With r2SCAN, we obtain for InAl2N3 (Cmc21) (+2% biaxial strain in the (001) plane) a largest N–ligand distance in the first coordination shell of 1.920 Å and an ε_zz (z normal to the (001) plane) of -1.261 %. Calculations on GdCoAgB2 (I-4m2) (pressure: 12 GPa) with PET-OMat-S (machine-learned potential) yield a V/N of 12.1 Å3/atom. Calculations on Ca2TiSiO6 (P4/mmm) (+1% axial strain in the [110] direction) with PBEsol (remark: doubtful) yield a harmonic mean of the directional hole effective masses of 1.064 m_e. Calculations on CdZnSSe (P3m1) with PBE+D3 yield an elastic constant C33 of 120.2 GPa, an elastic constant C44 of 16.19 GPa, a Poisson's ratio (Voigt–Reuss–Hill average) of 0.368, an aggregate compressional wave velocity V_P of 4.235 km s⁻¹, a polycrystalline shear wave velocity of 1.934 km s⁻¹ and a Debye temperature (elastic) of 226.3 K.